Calculated properties

r²SCAN gives missing O atom with 2 F atoms added, near the boundary of amorphous HfO2 on amorphous In3GaZn2O8 (2.9 Å into the amorphous In3GaZn2O8 from interface 1) (remark: one site in one model; shallow levels aren't counted) a lowest-formation-energy charge state across the whole amorphous In3GaZn2O8 band gap of 0.00 e.
HISS gives an O vacancy with added 2 F near the interface of amorphous Al2O3 on amorphous In3GaZn2O8 (5.2 Å into the amorphous Al2O3 from interface 1) (remark: one site in one model; shallow levels aren't counted) a lowest-formation-energy charge state across the whole amorphous In3GaZn2O8 band gap of 0.00 e.